* Y3MgRhPt2Zn2 (space group Amm2): DFT-r2SCAN imaginary dielectric function ε_2 (interband only) at 3 eV 12, imaginary dielectric function ε_2 (interband only) at 5 eV 6.7
* MgS (space group R3m): DFT-r2SCAN C11 90.8 GPa, C12 49.6 GPa, C13 41.7 GPa, C33 91.2 GPa, C44 19.6 GPa, C14 2.1 GPa
* CaCu2GaAl (space group Imm2): DFT-r2SCAN reflectance at 450 nm 43 %, reflectance at 550 nm 67 %, reflectance at 633 nm 70 %, reflectance at 650 nm 72 %
* RuMo2Se4 (space group P-1): DFT-r2SCAN density of states effective mass for electrons 2.1 m_0, N_C (300 K) 7.8e+19 cm^-3, energy distance from the lowest conduction band to the next 0.21 eV, hole effective mass 1.0 m_0, density-of-states mass m_d* for holes 1.5 m_0, effective density of states at the valence band edge at 300 K 4.8e+19 cm^-3
* RbCrV2O7 (space group P2/c): r2SCAN+U Rb 4p orbital occupancy per atom 6.0, rubidium 4p band centre (filled states only, valence band top at zero) -9.19 eV, Cr 3d orbital occupancy per atom 4.0, chromium 3d band centre (filled states only, valence band top at zero) -2.18 eV, V 3d orbital occupancy per atom 2.9, vanadium 3d band centre (filled states only, valence band top at zero) -4.05 eV
* Ag2Au3Zn8 (space group C2/m): DFT-r2SCAN bulk resistivity times mean free path along the axis where the product is largest 16.4 ×10⁻¹⁶ Ω m²
* SbTe3 (space group P4/mmm), 121Sb Mössbauer spectrum: r2SCAN+rVV10 Sb isomer shift relative to InSb -4.58 mm/s, e²qQ for Sb 0.20 mm/s
* PuOCl (space group R-3m): DFT-HSE06 theoretical E_g^dir 3.04 eV
* Ca3Pd8Pt (space group R-3m): DFT-r2SCAN density of electronic states at ε_F 0.68 per eV per atom
* C16H11MnN4O3 (space group P-1): r2SCAN+rVV10 average Bader volume per Mn atom 9.2 Å3, average Bader volume per C atom 10.0 Å3, average Bader volume per O atom 18.9 Å3, average Bader volume per N atom 13.9 Å3, average Bader volume per H atom 5.7 Å3
* NaTaSiO5 (space group C2/c): DFT-r2SCAN nearest-neighbour bond length d(Si–O) 1.63 Å, nearest-neighbour bond length d(Ta–O) 1.94 Å, nearest-neighbour bond length d(Na–O) 2.24 Å
* Li2AgMnCl6 (space group P1): r2SCAN+U electric field gradient (EFG) V_zz at silver nuclei -4.79 ×10²¹ V/m², EFG asymmetry parameter η at the Ag site 0.09, electric field gradient (EFG) V_zz at manganese nuclei -1.72 ×10²¹ V/m², EFG asymmetry parameter η at the Mn site 0.25, modulus of the manganese nuclear quadrupole coupling e²Qq/h 13.7 MHz, Mn NQR frequency ν_NQR (highest line) 4.06 MHz
* Mg3Cu13 (space group P4mm): DFT-r2SCAN wavelength of the dip in reflectivity 440 nm, R at the reflectance dip 45 %
* C14H12N6S2 (space group P-1): DFT-HSE06 theoretical E_g^dir 3.24 eV, theoretical E_g (with SOC) 3.22 eV
* NaCa2LaSe4 (space group P2/m): r2SCAN+rVV10 nearest-neighbour bond length d(Ca–Se) 2.95 Å, nearest-neighbour bond length d(La–Se) 2.97 Å, nearest-neighbour bond length d(Na–Se) 2.97 Å
* Ca2SnO4 (space group Pbam): r2SCAN + SOC energy separation of the spin-split valence bands 0.00 meV, k-linear spin-splitting coefficient of the valence band 0.00 eV Å, conduction-band spin splitting 0.00 meV, spin-splitting coefficient α_CB 0.00 eV Å
* Pu2Ti2O5S2 (space group I4/mmm): DFT-r2SCAN O 2p orbital occupancy per atom 4.8, DOS-weighted average of E − E_F over occupied O 2p states -5.32 eV, S 3p orbital occupancy per atom 4.5, DOS-weighted average of E − E_F over occupied S 3p states -3.15 eV
* C4H9CaCl2N3O11 (space group P-1): r2SCAN + SOC energy separation of the spin-split valence bands 0.00 meV, k-linear spin-splitting coefficient of the valence band 0.00 eV Å, conduction-band spin splitting 0.00 meV, spin-splitting coefficient α_CB 0.00 eV Å
* Rb2AgVS4 (space group Fddd): r2SCAN+rVV10 average Bader volume per Rb atom 27.8 Å3, average Bader volume per Ag atom 21.7 Å3, average Bader volume per V atom 9.5 Å3, average Bader volume per S atom 33.2 Å3
* CuTa2O6 (space group Immm): DFT-HSE06 largest magnitude of the magnetisation integrated over one Cu-centred atomic sphere 0.75 μ_B
* RaY2NiO5 (space group Immm): r2SCAN+U absolute local spin moment on Ni including SOC 1.61 μ_B
* Ta12V (space group R-3m): DFT-r2SCAN theoretical E_g (with SOC) 0.00 eV
* LaAc(BO3)2 (space group C2/c): DFT-r2SCAN V/N 13.6 Å^3/atom
* NiCu5Zn6 (space group Cmmm): DFT-r2SCAN imaginary dielectric function ε_2 (interband only) at 0.5 eV 56, imaginary dielectric function ε_2 (interband only) at 0.75 eV 15, imaginary dielectric function ε_2 (interband only) at 1 eV 7.6, imaginary dielectric function ε_2 (interband only) at 1.25 eV 4.8, imaginary dielectric function ε_2 (interband only) at 1.5 eV 4.0, imaginary dielectric function ε_2 (interband only) at 2 eV 6.7